DFT results

r2SCAN+rVV10 predicts that amorphous ZnInGaOx (Zn:In:Ga = 43:30:27) (remark: a learned potential made the glass; this method failed its lab check; its conductivities tend to be low) has a Allen-Feldman thermal conductivity (100 K) of 0.465 W/(m K), a Allen-Feldman thermal conductivity (150 K) of 0.602 W/(m K), a Allen-Feldman thermal conductivity (200 K) of 0.693 W/(m K), a Allen-Feldman thermal conductivity (250 K) of 0.754 W/(m K), a Allen-Feldman thermal conductivity (400 K) of 0.846 W/(m K) and a Allen-Feldman thermal conductivity (500 K) of 0.873 W/(m K).

r2SCAN+rVV10 predicts that amorphous Al56Ti29Sc15 oxide (remark: a learned potential made the glass; this method failed its lab check; its conductivities tend to be low) has a Allen-Feldman thermal conductivity (600 K) of 1.61 W/(m K).

r2SCAN+rVV10 gives non-crystalline ZnO-Ga2O3-HfO2 (molar ratio 65.4:23.5:11.1) (remark: a learned potential made the glass; this method failed its lab check; its conductivities tend to be low) a Allen-Feldman thermal conductivity (100 K) of 0.455 W/(m K), a Allen-Feldman thermal conductivity (150 K) of 0.590 W/(m K), a Allen-Feldman thermal conductivity (200 K) of 0.681 W/(m K), a Allen-Feldman thermal conductivity (250 K) of 0.743 W/(m K), a Allen-Feldman thermal conductivity (400 K) of 0.839 W/(m K) and a Allen-Feldman thermal conductivity (500 K) of 0.868 W/(m K).

r2SCAN+rVV10 predicts that amorphous Se0.49Ge0.23Sb0.22In0.06 (remark: a learned potential made the glass; this method failed its lab check; its conductivities tend to be low) has a Allen-Feldman thermal conductivity (600 K) of 0.175 W/(m K).